DFT results

We ran r²SCAN+rVV10 on NMe3 adsorbed on amorphous SiO2 with 2.1 OSiMe3 and 2.1 OH per nm² (coverage 0.69 per nm², intact) (remark: one small patch, and a learned potential made the glass; the surface is metastable, as it has a lower form) and found that its closest-contact distance between adsorbate H and surface Si atoms not bonded to each other is 3.06 Å.
We ran r²SCAN+rVV10 on HfCp(NMe2)3 adsorbed on Ge(100)-(2×1), with one H on each dimer atom (coverage 0.78 per nm², intact) and found that its net Bader charge of the adsorbate is -0.01 e and its vacuum level shift ΔE_vac due to adsorption is -0.20 eV.
When silicon dangling bond backed by one germanium, one oxygen and one silicon atom near the interface of HfO2/SiO2 on Si0.5Ge0.5(001) strained to the silicon lattice (0.4 Å into the Si0.5Ge0.5 from interface 4, the lower (001) face of Si0.5Ge0.5 against SiO2) is calculated with TASK (remark: one site in one model; the same calculation in HSE06 failed its lab check on Si and SiC), the (0/-1) charge transition level above the VBM of Si0.5Ge0.5 is 0.29 eV.
When W self-diffusion along the Σ13 (510)[001] symmetric tilt grain boundary in bcc W is calculated with RPBE (remark: the same calculation in r2SCAN missed its lab check; a lower path may exist), the activation energy for diffusion along [001] (including any defect formation energy) is 2.68 eV, the activation energy for diffusion along [1-50] (including any defect formation energy) is 4.64 eV and the change in diffusion activation energy from bulk to boundary (direction of lowest activation energy) is -2.19 eV.
We ran RPBE//rev-vdW-DF2 on the elementary step SiHI3* + * → SiI3* + H* on tetragonal MoSi2(112) with Si termination (remark: further bonds break past the saddle) and found that its transition-state level on the energy profile, with the gas-phase reactant as zero is 0.55 eV.
We ran PBEsol on r²SCAN+rVV10 geometries on a w-Al0.67Sc0.33N(0001) capacitor (Pt(111) electrodes, shorted, V = 0) (8 cation planes thick, ordered alloy with zigzag chains of the rarer cation, at -1% biaxial strain, fcc Pt strained to fit the film, abrupt single-domain model) (remark: not checked against measurements) and found that its out-of-plane electric field in the film (negative when opposite to the polarization) is 1.9 MV/cm.
We ran ωB97M(2)//PBE0-D3(BJ) on the gas-phase reaction [LaEt3]2 → 2 LaEt3 (remark: not checked against measurements) and found that its ΔH_diss at 298 K is 207.8 kJ mol⁻¹.
When a Zn atom (bonded to 4 O; 3.43 Å from the defect) at interstitial H (charge -1; as a hydroxyl; nearest metals Zn at 2.6 Å, Zn at 2.7 Å, In at 2.7 Å, Ga at 3.1 Å and Ga at 3.3 Å) in amorphous-phase InGaZnO4 is calculated with DFT (r2SCAN) (remark: such values missed their lab check; a learned potential made the glass; metals trap two of the electrons, and in HSE06 such forms are almost never as stable as charge +1; includes a lasting rearrangement of the glass), the QCC C_Q for Zn-67 is 24.2 MHz and the EFG asymmetry parameter η is 0.62.